Q: What does rVV10 give for C2H6Cl2SO in P21?
A: The minimum optical phonon frequency ω_min at the Γ point (imaginary modes negative) is 30.91 cm-1.

Q: What does SevenNet-l3i5 (machine-learned potential) give for Hf2TeSe in P-6m2?
A: The enthalpy of formation is -0.9 eV atom⁻¹.